{"compound": "Cs3Ag3Sb2", "space_group": "R-3m", "system": "temperature: 600, carriers: holes, doping: 19", "method": "r2SCAN", "POP share of the total hole scattering rate at 600 K (pure crystal) [%]": 94, "hole deformation potential Ξ_h [eV]": 0.5, "optical dielectric constant (AMSET input)": 6.7}